r²SCAN ΔSCF on r²SCAN+rVV10 geometries gives a surface Cu atom (bonded to H and 9 Cu; level with the adsorbate-free surface's top heavy atom; one of 2 alike) beside the adsorbed product of the step SiH4 → SiH3* + H* on uncovered (111) face of copper (adsorbate coverage of 1.14 per nm²) (remark: its lab check passed, but had no case like this; the product may have lower forms) a Cu 2p3/2 binding energy (referenced to the Fermi level, calibrated to one measured line) of 932.71 eV, a Cu 2p3/2 BE shift from the substrate signal of -0.09 eV, an initial-state contribution to the substrate-referenced copper 2p3/2 binding-energy shift of -0.13 eV and a relaxation contribution to the Cu 2p3/2 chemical shift with respect to the substrate peak of 0.04 eV.